HSE06 predicts that SrCaGe2O6 (Pmma) (2/2 SL) has a mean interatomic distance between strontium and its 12 nearest neighbouring atoms of 2.678 Å.